Computed values

Formula, Symmetry, System, Functional, Remark, DOS near E_F (about ±0.4 eV) [states/eV per atom]
Pd2AgSn4, R-3m, "Sb_Sn (10-fold site), 1 of 16 replaced", r²SCAN+SOC, -, 0.364
Ti8TaW27, P3m1, -, HSE06, -, 0.595
CaMgY2, P4mm, -, HSE06, -, 1.133
Sc2ZrAl6, P6/mmm, -, HSE06, -, 0.297
MgScPt4Si2, Amm2, "neutral V_Si (9-fold site), 24-site supercell", r2SCAN, -, 0.331
Nb2Ru, P-3m1, "neutral V_Nb (next to 2 Nb and 6 Ru), 54-site supercell", r²SCAN+SOC, -, 0.561
Mg6AuZn, C2/m, "Pt_Au, 1 of 4 replaced", LDA, -, 0.325
W5Mo7, P2/m, "neutral V_Mo (site 3 of 4), 24-site supercell", r²SCAN+SOC, -, 0.523
Ga4N2AsSb, P-4m2, "neutral Ga_As, 32-site supercell", rMS-RPBEl, doubtful, 0.227
Y4AlS3, Cmmm, "Cd_Al, 1 of 4 replaced", r²SCAN+SOC, -, 0.356
LaIrRhAs2, Cmme, "P_As (4-fold site), 1 of 12 replaced", r2SCAN, -, 0.555
delta′-NbN, P63/mmc, -, r2SCAN, -, 0.188
CoGa4Al, I4/mcm, "Pb_Al, 1 of 4 replaced", HSE06, -, 0.256
Zr4SiC2, P21/m, "neutral Si_C, 28-site supercell", HSE06, -, 0.362
Hf5S3Se5Te2, P3m1, "I substituting for Se (site 2 of 5), 1 in 15", r²SCAN+D3(BJ), -, 0.219
Pd3AuSn2Sb6, R-3, -, r2SCAN, -, 0.420